Computed values

At the r²SCAN level, orthorhombic ordered Rb0.5K0.5CuO [#38] shows a calculated band gap Eg of 1.3 eV.
At the GGA-PBEsol level, CdZn5S4Se2 [P3m1] (on the lattice of MgZn5S4Se2) (remark: without LO-TO splitting) shows a top zone-centre optical mode of 339 cm-1.
According to LDA, trigonal VTi4HfN6 [#156] (remark: doubtful: it includes the strain energy of another functional's geometry) has a ΔEf of -2.0 eV atom⁻¹.
At the r²SCAN level, monoclinic CaK2Ge2S4 [#12] shows a bulk modulus B0 of 29 GPa.